DFT results

Crystal	Symmetry	Functional	Result
Br8 Na1 Pu1 Sn2	P-1, no. 2	r2SCAN+rVV10	NN Sn–Br separation 2.78 Å; NN Pu–Br separation 2.86 Å; NN Na–Br separation 2.91 Å
Nb2 Pt1 V3	P6₃/mmc, no. 194	r2SCAN meta-GGA	shortest V–V distance 2.39 Å; NN V–Pt separation 2.60 Å; NN Nb–Pt separation 2.93 Å
Sr4LaSe5	I4/mmm	r2SCAN+rVV10	NN La–Se separation 3.07 Å; NN Sr–Se separation 3.09 Å
Cu10 La1 Sc1	Pmmm, no. 47	r2SCAN meta-GGA	shortest Cu–Cu distance 2.43 Å; NN Sc–Cu separation 2.75 Å; NN La–Cu separation 2.95 Å
Al2 Ca1 Sr1	Cmcm, no. 63	r2SCAN meta-GGA	shortest Al–Al distance 2.56 Å; NN Ca–Al separation 3.26 Å; NN Sr–Al separation 3.47 Å
C₈H₁₁N₃O₃S	P-1, no. 2	r2SCAN+rVV10	NN H–N separation 1.02 Å; NN C–H separation 1.08 Å; NN C–O separation 1.24 Å; NN C–N separation 1.33 Å; shortest C–C distance 1.38 Å; NN O–S separation 1.44 Å
Au1 I2 Rb1	R-3m, no. 166	r2SCAN+rVV10	NN Au–I separation 2.55 Å; NN Rb–I separation 3.65 Å
In3 Ni2 Sr1	Cmcm, no. 63	r2SCAN meta-GGA	NN Ni–In separation 2.55 Å; NN Sr–In separation 3.36 Å